Computed values

Within DFT-r2SCAN, NbNi14Sb (space group P4/mmm) is found to have a volume of 11 Å3/atom.

PbZn4SiTeO10 (space group Pnma) was studied in DFT-r2SCAN, where its average QTAIM atomic volume of Pb equals 21.0 Å3, its average QTAIM atomic volume of Zn equals 10.3 Å3, its average QTAIM atomic volume of Si equals 2.8 Å3, its average QTAIM atomic volume of Te equals 8.5 Å3 and its average QTAIM atomic volume of O equals 13.7 Å3.

Within DFT-r2SCAN, Zr3NbAl12 (space group P4mm) is found to have a shear modulus of elasticity of 92.5 GPa, a modulus of elasticity in tension of 219 GPa, a Poisson's ratio ν of 0.18, a crystallographic density Dx of 4.25 g/cc, a bulk modulus of 115 GPa and a universal anisotropy factor AU of 0.08.

Within DFT-r2SCAN, Mg14GaSn (space group P4/mmm) is found to have a D(EF) of 0.34 per eV per atom.

Within DFT-r2SCAN, La2RhGe3 (space group P6/mmm) is found to have a (ρλ)_max (worst transport axis) of 32.0 ×10⁻¹⁶ Ω m².

Hf4CoCu (space group P4/mmm) was studied in DFT-r2SCAN, where its magnetization equals 0.13 T and its degree of spin polarisation at the Fermi energy equals -26 %.

Sr5Si2N6 (space group C2/m) was studied in DFT-HSE06, where its calculated E_gap equals 3.0 eV.

Pd7SnBi2As2 (space group I4/mmm) was studied in DFT-r2SCAN, where its occupation n_4d per Pd atom equals 9.3, its centroid of the occupied Pd 4d PDOS (EF = 0) equals -3.41 eV, its occupation n_5s per Sn atom equals 1.4, its centroid of the occupied Sn 5s PDOS (EF = 0) equals -7.93 eV, its occupation n_5p per Sn atom equals 2.5 and its centroid of the occupied Sn 5p PDOS (EF = 0) equals -4.37 eV.